Calculations on CaFe2Se4 (C2/c, No. 15) with r²SCAN yield a net magnetic moment of 0.00 μB/atom. With r²SCAN, we obtain for Fe4RuRh3 (Im-3m) a net magnetic moment of 2.28 μB/atom. With GGA-PBE, we obtain for Mg2NiGa (F-43m) a net magnetic moment of 0.00 μB/atom. Calculations on NaInZr2O6 (R-3) with r²SCAN+rVV10 yield a net magnetic moment of 0.00 μB/atom.